First-principles data

* bare Ir(111), band of the Ti-N stretch of N bonded to two C and Ti (one mode per cell) at the reacting site after the step Ti(NMe2)4 → Ti(NMe2)3* + NMe2*, 1.0 nm² cell: rev-vdW-DF2 (remark: the product may have lower forms) d_avg of the bonds involved in the stretching mode 1.931 Å
* ScSi (scandium monosilicide) in Cmcm, orthorhombic, interstitial C atom adjacent to a Sc-site vacancy (C(i)–V(Sc)), in a hole beside the vacant site: PBEsol (remark: not checked against measurements; probably only metastable against splitting into two defects) formation energy relative to that of another arrangement of the same pair -0.10 eV, E_f − E_f,min for C sites, Sc-rich limit bounded by zero native defect formation energy 6.12 eV, E_f − E_f,min for C sites, Si-rich limit bounded by zero native defect formation energy 1.34 eV, relative formation energy of C (most stable site = 0) at chemical potentials midway between the two limits 3.04 eV
* HfO2 (hafnium oxide) in Pca21, orthorhombic, substitutional Sr on the Hf site adjacent to substitutional Sr on the Hf site (Sr(Hf)–Sr(Hf)), charge -1, spin 1/2, about C1 symmetry, nucleus: Sr with 8 O at 2.33 to 2.96 Å, part of the defect, 2.33 Å from the atom with the most spin: HSE06 (remark: the electron may be partly the host's own) Nf↑ − Nf↓ in the atom's PAW sphere 0.003 electrons
* zinc-blende aluminum antimonide, substitutional C on the Al site (C(Al)), in the q = -1 charge state: PBEsol (remark: its small supercell probably lowers the symmetry; from a small supercell, whose images affect the defect strongly) C-Sb bond length (4 nearest Sb atoms) 2.36 Å, force constant k of the C–Sb stretch (4 nearest Sb atoms) 3.7 eV/Å²